First-principles data

BaAuInSn2 (Imm2) by r2SCAN → nearest-neighbour bond length d(Au–Sn) 2.72 Å, nearest-neighbour bond length d(Au–In) 2.81 Å, nearest-neighbour bond length d(Ba–Sn) 3.70 Å
SrCa5Cd4 (P4/mmm) by r2SCAN → plasma frequency ωp 4.65 eV, vF,rms 6.10 ×10⁵ m/s, ρ0λ product 15.4 ×10⁻¹⁶ Ω m², lowest Drude plasma frequency 3.99 eV, maximum plasma frequency 4.94 eV, resistivity–mean free path product along the best axis 14.5 ×10⁻¹⁶ Ω m²
Sc2Zr3Ni2 (C2/m) by r2SCAN → formation enthalpy -0.24 eV/atom
RbCeHg2I8 (P-1) by r²SCAN+U → n(Rb 4p) per atom summed over filled states 6.0, occupied Rb 4p band center relative to the valence band maximum -10.38 eV, n(Ce 5d) per atom summed over filled states 1.7, n(Ce 4f) per atom summed over filled states 1.2, occupied Ce 4f band center relative to the valence band maximum -0.06 eV, n(Hg 5d) per atom summed over filled states 10
TaNbNi (Ima2) by r2SCAN → hyperbolic window width 0.00 eV, average interband ε₂ between 800 and 2500 nm 55
Rb3RuO3 (Cmcm) by r2SCAN → energy separation to the next valence band of the same spin 0.31 eV
TlGaSiO4 (P31c) by r2SCAN → zz component of the Si electric-field-gradient tensor in its principal axis system 0.41 ×10²¹ V/m², η of the EFG at Si 0.00
Fe4Ir (I4/m) by r2SCAN → electronic density of states at the Fermi level N(EF) 0.43 per eV per atom